Simulation summary

- amorphous Al2O3 with 7.2 OH per nm², MoO2Cl2 adsorbed on a full inhibitor layer of CF3COOH (bound by CF3COOH + OH* → C2O2F3* + H2O; 3.6 per nm²), less one molecule per cell,, 1.11 nm² cell: r²SCAN+rVV10 (remark: one patch of a glass that a learned potential made; the slab has a lower form) closest approach of the molecule's O to any surface H atom 2.20 Å, closest approach of the molecule's Mo to any surface O atom 2.25 Å, closest approach of the molecule's O to any surface Al atom 1.92 Å, vertical position of the precursor's Mo atom relative to the topmost non-hydrogen atom of the unperturbed layer, positive above -2.1 Å, total Bader charge of the adsorbed molecule -0.11 e
- non-crystalline TiO$_{2}$ with 4.1 surface OH groups per square nanometer, tricarbonyl(2,3-dimethylbutadiene)ruthenium adsorbed, 1.46 nm² cell: r²SCAN+rVV10 (remark: one patch of a glass that a learned potential made) closest approach of the molecule's O to any surface H atom 2.16 Å, total Bader charge of the adsorbed molecule 0.01 e